Simulation summary

We ran r2SCAN on the Cu/Cu via interface, fcc (001) on both sides, with 7 C atoms/nm² at the interface (bottom layer named first, in-plane close-packed directions parallel) (remark: an idealized interface) and found that its average Bader charge per C atom in the interlayer is -0.52 e and its shortest C–Cu interatomic distance is 1.99 angstrom.
We ran r2SCAN on the bcc Mo(110) / 7.1 C atoms per nm² / bcc W(110) junction (listed from the bottom up, strained by up to 0.3%, close-packed rows parallel) (remark: an idealized interface; a lower structure may exist) and found that its average Bader charge per C atom in the interlayer is -1.51 e, its shortest C–Mo interatomic distance is 2.04 angstrom and its shortest C–W interatomic distance is 3.57 angstrom.